First-principles data

c-boron nitride, interstitial boron (B_i), charge 0, spin 1/2, about C2v symmetry, nucleus: B with 4 N at 1.52 to 1.57 Å, 4.51 Å from the atom with the most spin, mean of 4 alike / r2SCAN on HSE06 geometries (remark: in a test radical the isotropic part was over 25% off the all-electron value) / isotropic ¹¹B hyperfine coupling a: 5.95 MHz / axial ¹¹B hyperfine coupling b (A∥ = a + 2b): 0.73 MHz